DFT results

Task: estimate the r2SCAN+rVV10 with HSE06 band edges result for Ir(001) on CaF2(111).
Answer: electron barrier 4.76 eV

Task: estimate the r2SCAN+rVV10 with HSE06 band edges result for a film of tetragonal MoSi2(110) on cubic ZnSe(110) (remark: this method failed a lab check: a barrier's change between two metals on one substrate).
Answer: electron barrier 0.966 eV and hole barrier 1.38 eV

Q: What does r2SCAN+rVV10 with HSE06 band edges give for a film of face-centered cubic Au(110) on CrVO4-type InVO4(112) (remark: this method failed a lab check: a barrier's change between two metals on one substrate)?
A: The electron barrier is 1.41 eV and the hole barrier is 3.24 eV.

Q: What does r2SCAN with HSE06 band edges give for the InGaAs2(110)–Au interface (remark: this method failed a lab check: a barrier's change between two contacts on one III–V crystal; this method failed a lab check: a barrier's change between two nitrides or other such compounds on Si or Ge)?
A: The electron barrier is 0.174 eV and the hole barrier is 0.345 eV.

Task: estimate the r2SCAN+rVV10 with HSE06 band edges result for a film of cubic ScPt3(110) on hexagonal LiO(11-20), coincidence cell 2 (remark: this method failed a lab check: a barrier's change between two metals on one substrate).
Answer: electron barrier 2.19 eV and hole barrier 2.17 eV

Task: estimate the r2SCAN+rVV10 with HSE06 band edges result for a film of cubic RuAl(110) on γ-Sr2GeSe4(010) (remark: this method failed a lab check: a barrier's change between two metals on one substrate).
Answer: electron barrier 0.744 eV and hole barrier 1.89 eV

Q: What does r2SCAN+rVV10 with HSE06 band edges give for a film of orthorhombic NiGe(001) on tetragonal KAlF4(001) (remark: this method failed a lab check: a barrier's change between two metals on one substrate)?
A: The electron barrier is 5.53 eV and the hole barrier is 4.17 eV.

Task: estimate the r2SCAN+rVV10 with HSE06 band edges result for a film of cubic LaTe(100) on hexagonal BaAgP(10-10) (remark: this method failed a lab check: a barrier's change between two metals on one substrate).
Answer: electron barrier 0.406 eV and hole barrier 0.329 eV